crystal  case  functional  remark  lg(k_fwd/s⁻¹) at 200 °C  lg(k_fwd/s⁻¹) at 300 °C  lg(k_fwd/s⁻¹) at 400 °C
reaction AlH3(N(CH3)3)* → AlH2(N(CH3)3)* + H* on Mo(110) precovered with 5.3 I per nm²  periodic surface cell of 1.12 square nanometres  harmonic transition-state theory on r2SCAN+rVV10//rev-vdW-DF2  the same calculation in rev-vdW-DF2 missed its lab check on clean surfaces' barriers; it may split as it lands; may be too fast, as any rise to the separated fragments isn't counted  10.9  11.3  11.7